Al4 Fe7 Sn1 in P-3m1, trigonal; r²SCAN; mean atomic volume: 13.1 Å3/atom